| crystal | space group | system | method | remark | result |
|---|---|---|---|---|---|
| L12 Ni₃Pt | - | single copper impurity atom | r2SCAN meta-GGA | it replaces Ni | solution energy at the solubility limit 0.14 eV; change in volume on solute incorporation 1.1 Å³ per solute atom |
| monoclinic Cd1 Cu2 Ge1 S2 Te2 | #5 | Sb incorporated on the Ge sublattice | HSE06 hybrid DFT | - | trap level E_t − E_v (1+/0) 0.61 eV; trap depth E_c − E_t (1+/0) 0.43 eV; trap level E_t − E_v (0/1−) 0.85 eV; trap depth E_c − E_t (0/1−) 0.19 eV |
| tetragonal B25 Mg2 | #118 | (110) facet, top layer 0.5 B (out of MgB₂), then 2 B | r2SCAN meta-GGA | - | electron work function 4.75 eV |
| AlF3 | Pm-3m | (100) surface, ending in half a plane of F over AlF2 | r2SCAN meta-GGA | - | occupied surface-state energy referenced to the valence band top 2.15 eV; isotropic surface stress f (tensile positive) 0.9 N/m |